MgNiSi2 [P21/m] was studied in r2SCAN, where its maximum ρλ over the transport axes equals 38.4 ×10⁻¹⁶ Ω m².

Within r2SCAN, Au2Pd6Ni [Fmmm] is found to have an unsigned on-site spin magnetic moment (Ni, w/ SOC) of 1.26 μB, an unsigned on-site spin magnetic moment (Pd, w/ SOC) of 0.16 μB and a total spin magnetic moment with spin-orbit coupling of 2.19 μB per formula unit.

VWCoIr [Pmmm] was studied in r2SCAN, where its ε2^inter(0.5 eV) equals 51, its ε2^inter(0.75 eV) equals 35, its ε2^inter(1 eV) equals 32, its ε2^inter(1.25 eV) equals 38, its ε2^inter(1.5 eV) equals 40 and its ε2^inter(2 eV) equals 38.

Bi4Ba8O17 [P1] was studied in r2SCAN shifted to the HSE06 gap, where its long-wavelength refractive index equals 2.14, its optical dielectric constant equals 4.58, its refractive index at a wavelength of 589 nm equals 2.34, its Δn(λ → ∞) equals 0.083, its refractive-index anisotropy at 589 nm equals 0.180 and its direct optical absorption onset E_onset at 1 μm⁻¹ equals 2.48 eV.

Within r2SCAN+rVV10, Bi3Sr [Immm] is found to have a R at λ = 450 nm of 61 %, a R at λ = 550 nm of 67 %, a R at λ = 633 nm of 67 % and a R at λ = 650 nm of 68 %.

Within r2SCAN, AuRuSc2 [P4/mmm] is found to have a mean atoms-in-molecules (AIM) basin volume for Sc of 10.4 Å³, a mean atoms-in-molecules (AIM) basin volume for Ru of 24.4 Å³ and a mean atoms-in-molecules (AIM) basin volume for Au of 25.6 Å³.

Bi2Sn6Ba [C2/m] was studied in r2SCAN+rVV10, where its modulus of rigidity (G) equals 15.5 GPa, its modulus of elasticity equals 40.4 GPa, its Poisson's ratio (μ) equals 0.30, its ρ_calc equals 7.44 g/cc, its bulk modulus B equals 33.5 GPa and its universal anisotropy index (5G_V/GR + KV/KR − 6) equals 1.5.

NpCdF6 [R-3] was studied in r2SCAN, where its magnetization equals 0.25 T.

Within r2SCAN+rVV10, CuSbAs2 [I-42d] is found to have a Sb quadrupolar coupling constant CQ (absolute value) of 7.22 MHz, a highest pure quadrupole resonance frequency of antimony of 2.16 MHz, a principal component of the electric field gradient at the arsenic site of -28.9 ×10²¹ V/m², an EFG asymmetry (As) of 0.42, an As quadrupolar coupling constant CQ (absolute value) of 217 MHz and a highest pure quadrupole resonance frequency of arsenic of 112 MHz.

TiGaNa2Cl6 [P1] was studied in r2SCAN+U+rVV10, where its magnetic moment equals 0.10 μB per atom.

Within r2SCAN, Y4NiZn [F-43m] is found to have a Zn quadrupolar coupling constant CQ (absolute value) of 2.53 MHz and a highest pure quadrupole resonance frequency of zinc of 0.759 MHz.

DyAgGe [P-62m] was studied in r2SCAN, where its plasma frequency ωp equals 1.35 eV, its rms Fermi velocity ⟨v_F²⟩^(1/2) equals 3.93 ×10⁵ m/s, its bulk resistivity × electron mean free path equals 115 ×10⁻¹⁶ Ω m², its lowest plasma frequency ωp equals 0.89 eV, its ωp,max equals 1.97 eV and its resistivity–mean free path product along the best axis equals 58.7 ×10⁻¹⁶ Ω m².

Within r2SCAN, Fe6MgLa12 [Im-3] is found to have a 5d-projected local density of states at the Fermi level per eV per lanthanum atom of 0.87, a 4f-projected local density of states at the Fermi level per eV per lanthanum atom of 0.094 and a 3d-projected local density of states at the Fermi level per eV per iron atom of 0.61.

AsP3O9 [Cc] was studied in r2SCAN, where its bulk modulus B equals 27.5 GPa.

NpAgCsSe3 [Cmcm] was studied in r2SCAN+rVV10, where its hole effective mass along the a axis equals 0.83 m_0, its hole mass parallel to the c-axis equals 1.1 m_0 and its hole eff. mass (b direction) equals 25 m_0.

Within r2SCAN+rVV10, AuPtCl4 [P-1] is found to have a hole effective mass along the a axis of 0.45 m_0, an effective mass of holes at 17° to the ab-plane normal of 10 m_0 and a hole mass mh at 23 degrees from [1−10] of 32 m_0.

Ge2SiSe6 [C2/c] was studied in r2SCAN+rVV10, where its bulk modulus divided by modulus of rigidity equals 1.56, its longitudinal sound velocity vL equals 3.09 km s⁻¹, its transverse wave speed cT equals 1.82 km s⁻¹, its average sound speed v_avg equals 2.01 km s⁻¹, its θD equals 201 K and its κ_min equals 0.42 W/mK.

C19H15FO2 [P-1] was studied in r2SCAN+rVV10, where its formation energy per atom equals -0.18 eV per atom.

HfAgKCl6 [P-31c] was studied in r2SCAN+rVV10, where its mean atoms-in-molecules (AIM) basin volume for K equals 21.5 Å³, its mean atoms-in-molecules (AIM) basin volume for Ag equals 19.9 Å³, its mean atoms-in-molecules (AIM) basin volume for Hf equals 11.5 Å³ and its mean atoms-in-molecules (AIM) basin volume for Cl equals 33.1 Å³.

Within r2SCAN, Ru3Co3Nb2 [Pmmm] is found to have a plasma frequency ωp of 4.22 eV, an rms Fermi velocity ⟨v_F²⟩^(1/2) of 3.33 ×10⁵ m/s, a bulk resistivity × electron mean free path of 10.2 ×10⁻¹⁶ Ω m², a lowest plasma frequency ωp of 3.34 eV, an ωp,max of 4.91 eV and a resistivity–mean free path product along the best axis of 7.49 ×10⁻¹⁶ Ω m².

Within r2SCAN, GaInCaF6 [P312] is found to have an electronic band gap at the r2SCAN level without SOC of 4.13 eV.

Within r2SCAN, Ir3Rh2Mo4 [C2/m] is found to have a V/N of 14.6 Å³ per atom.

Within r2SCAN+U, MnCaF6 [Fm-3m] is found to have a pressure coefficient of the band gap dE_g/dP of 36.9 meV/GPa, a theoretical band-gap deformation potential dE_g/d ln V of -2.38 eV, a theoretical derivative of the smallest direct gap with respect to ln V of -2.38 eV, a log-log slope of magnetic moment versus volume of 0.11 and a bulk modulus B of 64.4 GPa.

Within r2SCAN, Pt7IrRh4 [P-3m1] is found to have a shortest Rh–Pt bond length of 2.72 Å and a shortest Ir–Pt bond length of 2.74 Å.

Within r2SCAN, MoAgTlO5 [C2/c] is found to have a hole mass mh at 7 degrees from [10−1] of 4.9 m_0, a hole eff. mass (b direction) of 6.3 m_0 and a hole mass mh at 2 degrees from [101] of 7.4 m_0.

Ga2In6Ag [C2/m] was studied in r2SCAN, where its plasma frequency ωp equals 7.05 eV, its rms Fermi velocity ⟨v_F²⟩^(1/2) equals 11.3 ×10⁵ m/s, its bulk resistivity × electron mean free path equals 11.6 ×10⁻¹⁶ Ω m², its lowest plasma frequency ωp equals 5.64 eV, its ωp,max equals 8.47 eV and its resistivity–mean free path product along the best axis equals 8.35 ×10⁻¹⁶ Ω m².

TiCoRbS3 [P2_1/m] was studied in r2SCAN, where its theoretical minimum direct energy gap equals 0.48 eV.

In2Zn2S5 [P6_3mc] was studied in r2SCAN+rVV10, where its pressure coefficient of the band gap dE_g/dP equals 95.5 meV/GPa, its theoretical band-gap deformation potential dE_g/d ln V equals -6.00 eV, its theoretical derivative of the smallest direct gap with respect to ln V equals -6.00 eV and its bulk modulus B equals 62.8 GPa.

PdF3 [P321] was studied in r2SCAN, where its magnetization equals 0.068 T and its P(EF) equals -100 %. Experiment gives PdF3 (LiSbF6 type, R-3) a saturation moment per atom of 0.225 μB (4.2 K, magnetization vs 1/H).

Within r2SCAN, AgBF5 [C2/c] is found to have a single-crystal elastic constant C46 of 0.3 GPa.

Within r2SCAN, Ga5Co6Ge [Cmmm] is found to have a maximum ρλ over the transport axes of 19.7 ×10⁻¹⁶ Ω m².

Within r2SCAN, YMg16Al12 [R3m] is found to have a mean atoms-in-molecules (AIM) basin volume for Y of 18.1 Å³, a mean atoms-in-molecules (AIM) basin volume for Mg of 8.5 Å³ and a mean atoms-in-molecules (AIM) basin volume for Al of 35.4 Å³.